First-principles data

Task: estimate the r2SCAN+rVV10 shifted to the HSE06 gap result for Pb2Ti3O8 (space group C2/m).
Answer: refractive index at long wavelengths 2.32, electronic permittivity 5.40, refractive index at 589 nm 2.43, birefringence at long wavelengths 0.069, birefringence at 589 nm 0.077 and Abbe number 16